formula; symmetry; case; method; median phonon MFP for thermal transport [nm]; median speed of heat-carrying phonons [km/s]; median τ of heat-carrying phonons [ps]
AuKNa2O2; #58; at T = 300 K; r²SCAN; 13; 1.8; 8.1
Ba2CoO6W; #225; at T = 300 K; r2SCAN+U; 23; 2.7; 8.9